a-SiO2 (4.1 OH/nm²), band of the O-H stretch of weakly hydrogen-bonded OH bonded to Hf and Si (one mode per cell) at the reacting site before the step O-H* + (O)2HfCl2* → (O)3HfCl* + HCl (earlier: HfCl4 binds at O-H and loses Cl as HCl, then the grafted group loses Cl as HCl to another O-H), computational cell 1.5 nm² in area | r2SCAN+rVV10 (remark: one small patch, and a learned potential made the glass) | mean bond length ⟨r⟩ of the stretching bonds 0.971 Å | bond-projected interatomic force constant in Cartesian coordinates 45.1 eV/Å² | length of the H···Cl hydrogen bond 2.37 Å
α-Al2O3(0001) surface without adsorbates, band of the Mo-O stretch of O bonded to two Al and Mo (mixed with the skeletal bend at Al bonded to six O; one mode per cell) at the reacting site after the step MoF6 → MoF5* + F*, computational cell 1.4 nm² in area | HSE06-D3(BJ) (remark: the product may have lower forms) | mean bond length ⟨r⟩ of the stretching bonds 1.782 Å
clean Ru(0001), band of the C-O stretch of CO bonded to Ru (one mode per cell) at the reacting site after the step CoCp(CO)2 → Co(C5H5)(CO)* + CO*, computational cell 1.0 nm² in area | DFT-PBEsol (remark: the product may have lower forms) | mean bond length ⟨r⟩ of the stretching bonds 1.164 Å
clean Rh(111), band of the symmetric Rh-O stretch of O bonded to three Rh (2 modes per cell) at the reacting site after the step O2 → O* + O* (O2 dissociates at its O-O bond), computational cell 1.0 nm² in area | rev-vdW-DF2 (remark: the product may have lower forms) | mean bond length ⟨r⟩ of the stretching bonds 1.994 Å
pristine TiN(100), band of the antisymmetric Ti-N stretch of N bonded to Mo and five Ti (the lower in wavenumber of 2 such; one mode per cell) at the reacting site after the step MoO2Cl2 → MoO2Cl* + Cl*, computational cell 1.2 nm² in area | r2SCAN+rVV10 (remark: the product may have lower forms) | mean bond length ⟨r⟩ of the stretching bonds 2.139 Å | bond-projected interatomic force constant in Cartesian coordinates 2.9 eV/Å²
a-InGaZnO4 (6.9 OH/nm²), band of the O-H stretch of weakly hydrogen-bonded OH bonded to Ga and In (one mode per cell) at the reacting site before the step O-H* + O-Si(SiCl3)Cl2* → (O)2Si(SiCl3)Cl* + HCl (earlier: Si2Cl6 binds at O-H and loses Cl as HCl; SiCl3 = trichlorosilyl), computational cell 1.2 nm² in area | rev-vdW-DF2 (remark: one small patch, and a learned potential made the glass) | mean bond length ⟨r⟩ of the stretching bonds 0.978 Å
β-Si3N4(0001) with surface densities of 6.0 nm⁻² for NH2 and 6.0 nm⁻² for NH, band of the Si-N stretch of NH2 bonded to Si (mixed with the motion of the slab's own bonds; the lower in wavenumber of 2 such; one mode per cell) at the reacting site after the step Ru(chd)(CO)3 → Ru(chd)(CO)2* + CO (chd = 1,3-cyclohexadiene), computational cell 1.5 nm² in area | r2SCAN+rVV10 (remark: the product may have lower forms) | mean bond length ⟨r⟩ of the stretching bonds 1.746 Å | bond-projected interatomic force constant in Cartesian coordinates 18.1 eV/Å² | weight of the assigned motion in the band 77 %
(110) face of zinc-blende ZnS covered with one H2S per outermost zinc atom, with one in three molecules dissociated into SH and H, band of the symmetric C-H stretch of CH3 bonded to Si (3 modes per cell) at the reacting site after the step S-H* + SiMe3(NMe2) → S-SiMe3* + HNMe2, computational cell 1.2 nm² in area | rev-vdW-DF2 (remark: the product may have lower forms) | mean bond length ⟨r⟩ of the stretching bonds 1.103 Å
H-saturated Si(100)-2×1 (two H per dimer, one on each Si), band of the Si-H stretch of SiH bonded to three Si (4 modes per cell) at the reacting site before the step Si-H* + Mo(NtBu)2(NMe2)2 → Si-Mo(NtBu)2(NMe2)* + HNMe2, computational cell 1.2 nm² in area | r2SCAN+rVV10 | mean bond length ⟨r⟩ of the stretching bonds 1.493 Å | bond-projected interatomic force constant in Cartesian coordinates 16.1 eV/Å²
clean Mo(110), band of the C-H stretch of CH bonded to two C and Mo (one mode per cell) at the reacting site before the step C5H5* → C5H4* + H* (earlier: Cp is adsorbed alone), computational cell 1.1 nm² in area | DFT-PBEsol | mean bond length ⟨r⟩ of the stretching bonds 1.091 Å
bare Ge(100), with buckled dimers (p(2×2)), band of the C-H stretch of CH2 bonded to C and N (the higher in wavenumber of 2 such; one mode per cell) at the reacting site after the step Hf(NEtMe)4 → Hf(NEtMe)3* + NEtMe*, 1.3 nm² cell | r2SCAN+rVV10 (remark: the product may have lower forms) | mean bond length ⟨r⟩ of the stretching bonds 1.097 Å | bond-projected interatomic force constant in Cartesian coordinates 28.6 eV/Å²
hydroxylated m-HfO2(-111) with 2.3 terminal and 2.3 bridging OH groups per nm², band of the antisymmetric S-O stretch of O bonded to Hf and S (one mode per cell) at the reacting site after the step OH* + MeSO3H → O3SMe* + H2O, computational cell 1.3 nm² in area | DFT-PBEsol (remark: the product may have lower forms) | mean bond length ⟨r⟩ of the stretching bonds 1.488 Å
4H-SiC(0001), with one OH on each top Si atom, band of the antisymmetric N-C stretch of CH3 bonded to N (mixed with the rock of CH3 bonded to N; 3 modes per cell) at the reacting site after the step O-H* + Hf(NMe2)4 → O-Hf(NMe2)3* + HNMe2, 1.0 nm² cell | rev-vdW-DF2 (remark: an idealized termination; the product may have lower forms) | mean bond length ⟨r⟩ of the stretching bonds 1.458 Å
hydroxylated β-Ga2O3(010) bearing 5.8 terminal OH and 5.8 μ-OH per nm², band of the Ga-O stretch of OH bonded to Ga (mixed with the antisymmetric Ga-O stretch of OH bonded to two Ga; the 3rd highest in wavenumber of 3 such; 2 modes per cell), computational cell 1.4 nm² in area | rev-vdW-DF2 | mean bond length ⟨r⟩ of the stretching bonds 1.924 Å